Compound & Symmetry & Method & Result \\
\hline
CaMn₃P₂ & C2/m & DFT-r2SCAN & avg. Bader charge (Ca) 1.43 e; avg. Bader charge (Mn) 0.53 e; avg. Bader charge (P) -1.51 e \\
La₂Co₃Ni & R3̄m & DFT-r2SCAN & elastic tensor component C11 150 GPa; elastic tensor component C12 98.2 GPa; elastic tensor component C13 54.5 GPa; elastic tensor component C33 108 GPa; elastic tensor component C44 35.1 GPa; elastic tensor component C14 6.7 GPa \\
(H₃O)SO₃F & Pnma & r2SCAN+rVV10 & me* 0.57 m_e \\
MgVO₂ & Fd3̄m & DFT-HSE06 & size of the largest magnetic moment inside any vanadium atomic sphere 2.19 μ_B \\
AgIn2F7 & R-3m & DFT-r2SCAN & atomic volume 13.3 A^3/atom \\
CaNi2O4 & I41/amd & r2SCAN+U & Curie temperature (Tc) 29 K; mean-field ordering temperature 43 K; ΘCW 43 K; width of the magnon spectrum 43 meV; spin-wave stiffness constant D 46 meV Å²; exchange constant A 0.47 pJ/m \\
BaSnV₂O₈ & C2/m & r2SCAN shifted to the HSE06 gap & long-wavelength index of refraction 1.90; high-frequency dielectric constant ε∞ 3.59; optical constant n at 589 nm 1.94; long-wavelength birefringence 0.093; 589 nm birefringence 0.099; Abbe number (νd) 29 \\
Ag₂CuRhO₄ & P2/m & r2SCAN+U & magnetic moment per atom 0.00 μ_B/atom \\
Sc₄HfRu₅ & P4/mmm & DFT-r2SCAN & reflection dip wavelength λ_dip 690 nm; dip reflectivity R_dip 35 % \\
Sc₂TaCo₉ & R3̄m & DFT-r2SCAN & net magnetization 0.89 T; electron spin polarisation at εF -55 % \\
ScPd & Pnma & DFT-r2SCAN & ρ × λ (worst axis) 25.7 ×10⁻¹⁶ Ω m² \\
RbVO2(SeO4)·3H2O & P21 & DFT-r2SCAN & E_above_hull 1 meV atom⁻¹; cohesive energy 4.02 eV/atom; density 2.94 g cm⁻³ \\
ZrPd₆Au₂ & P4₂/mnm & DFT-r2SCAN & volume-normalized absorption cross section of a small nanosphere in water (400–700 nm) 13 μm²/μm³; volume-normalized absorption cross section of a small nanosphere in water (700–1350 nm) 5.2 μm²/μm³ \\
Ba(BF₄)₃ & P6₃/m & DFT-r2SCAN & avg. Bader charge (Ba) 1.82 e; avg. Bader charge (B) 2.52 e; avg. Bader charge (F) -0.78 e \\
La₃In₃Al₂ & Cmcm & DFT-r2SCAN & slope of ln(magnetic moment) vs. ln(volume) 0.14; bulk modulus 58.7 GPa \\
Fr₃WH₇ & Fmm2 & DFT-r2SCAN & E_above_hull 0.0 meV atom⁻¹; density 6.47 g cm⁻³; formation energy E_f calculated with spin–orbit coupling (SOC) -0.146 eV/atom \\